r2SCAN + transition-state theory predicts that interstitial hydrogen in low-density amorphous InGaZnO4 (4.75 g/cm³) (model 8 (168 atoms/cell)) (remark: a learned potential made the glass; the activation energy is too high, to judge by measurements) has an activation energy of diffusion for the defect in the +1 charge state, 100–400 °C of 1.70 eV and a log10 of the Arrhenius prefactor of the diffusivity in cm²/s for charge +1 between 100 and 400 °C of -2.0.